Formula & Symmetry & Case & Method & Remark & Highest Γ-point phonon frequency [cm⁻¹] \\
\hline
trigonal RbBaSbCl$_{6}$ & P312, No. 149 & - & GGA-PBEsol & without LO-TO splitting & 239 \\
cubic Li$_{2}$MgZn & Fm-3m, No. 225 & - & HSE12s & without LO-TO splitting & 342 \\
pyrite-type magnesium peroxide & - & -3% uniaxial strain along [001] & HSE06 hybrid DFT & without LO-TO splitting & 989 \\
BaH2CdO2Cl2 & P3m1 & - & HSE06 hybrid DFT & without LO-TO splitting & 3811 \\
monoclinic InAl$_{2}$P$_{2}$Sb & Cm, No. 8 & - & GGA-PBEsol & without LO-TO splitting & 432 \\
B11 TiAg & P4/nmm & +2.4% uniaxial strain along [110] & EAM (force field) & without LO-TO splitting & 258 \\
MgHfPd2 & Fm-3m & +3% biaxial strain in the (111) plane & HSE06 hybrid DFT & without LO-TO splitting & 277 \\
tetragonal YCo$_{2}$NiB & P4/mmm, No. 123 & on the lattice of YRh2NiB & GGA-PBEsol & without LO-TO splitting & 590 \\
Cd5S3SeTe & R3m & - & r2SCAN meta-GGA & without LO-TO splitting & 289 \\
monoclinic CdHgZn$_{2}$Se$_{4}$ & Cm, No. 8 & +1% uniaxial strain along [100] & r2SCAN meta-GGA & without LO-TO splitting & 207 \\
chalcopyrite BeSiAs2 & I-42d & - & GGA-PBEsol & without LO-TO splitting & 558 \\
TlSiS3 & P-31m & - & PET-OMat-S+D3(BJ) (machine-learned potential) & without LO-TO splitting & 542 \\